Simulation summary

Within r2SCAN on a learned potential's geometries, one hydrogen atom introduced into the amorphous TaN structure (averaged over cells) (remark: a learned potential made the glass; too high, as those sites weren't relaxed in DFT) is found to have a median energy of its other sites above the most stable of 1.36 eV.
Within r2SCAN on a learned potential's geometries, one nitrogen atom introduced into the amorphous Ru50Ta50 structure (averaged over cells) (remark: a learned potential made the glass; too high, as those sites weren't relaxed in DFT) is found to have a median energy of its other sites above the most stable of 1.64 eV.
one oxygen atom introduced into the amorphous Mo2C structure (averaged over cells) was studied in r2SCAN on a learned potential's geometries (remark: a learned potential made the glass; too high, as those sites weren't relaxed in DFT), where its median energy of its other sites above the most stable equals 2.34 eV.
Within r2SCAN on a learned potential's geometries, one hydrogen atom introduced into the amorphous W2N structure (averaged over cells) (remark: a learned potential made the glass; too high, as those sites weren't relaxed in DFT) is found to have a median energy of its other sites above the most stable of 1.23 eV.